DFT results

- NbAl3 (I4/mmm), interstitial N, most stable site, N next to 5 Al and 1 Nb, N taken from NH3 with release of H2: r²SCAN+rVV10 on rescaled r²SCAN geometries (remark: not checked against measurements) solution energy E_sol excluding zero-point energy 1.58 eV, ZPE-corrected solution energy (ZPE from r2SCAN) 1.15 eV
- GaAl3P4 (P-43m), Au-on-Al substitution, alloy with ordered site occupancies: r2SCAN meta-GGA (remark: this charge state isn't settled) gold Bader net charge at a total defect charge of 0 -0.14 e